Crystal & Space group & System & Method & Remark & ω$_{max}$(Γ) [cm⁻¹] \\
\hline
Ti$_2$Cd & I4/mmm, tetragonal & cell parameters taken from Ti$_2$Zn & LDA+SOC & without LO-TO splitting & 329 \\
CuAsO4 & I-4 & - & DFT-r2SCAN & without LO-TO splitting & 814 \\